DFT results

| Crystal | Space group | System | Theory | Remark | Result |
|---|---|---|---|---|---|
| the reaction MoP* → Mo* + P* on Mo/N-terminated β-Mo2N(001) | - | - | harmonic transition-state theory on r2SCAN+rVV10//rev-vdW-DF2 | the same calculation in rev-vdW-DF2 missed its lab check on barriers | 200 °C forward rate constant, log10(k/s⁻¹) 6.9; 300 °C forward rate constant, log10(k/s⁻¹) 8.0; 400 °C forward rate constant, log10(k/s⁻¹) 8.7; log10 of the reverse rate constant in s⁻¹ at 300 °C, per site at unit coverages 9.3 |
| TiO2 | I4_1/amd | anatase structure | r2SCAN | - | Ti Bader charge in its TiO_6 coordination unit 2.36 e; O Bader charge in its OTi_3 coordination unit -1.18 e |